When BaPd5Ga2 (Immm) is calculated with r²SCAN, the formation energy per atom is -0.66 eV atom⁻¹.